Compound	Symmetry	Theory	Result
CuNO₃ (cuprous nitrate)	R3̄c, no. 167	HSEsol	Debye temperature from elastic constants 278.8 K
BiInY₆CO	F4̄3m, no. 216	r²SCAN	ΔE_f -1.17 eV/atom
LaPt2Al	R-3m	r²SCAN	volume 20.9 Å³ per atom
Cd₄Se₂STe	Pm, no. 6	PET-OMat-S+D3(BJ) (machine-learned potential)	transverse acoustic velocity v_T in polycrystalline form 1.535 km/s; Debye temperature from elastic constants 167.5 K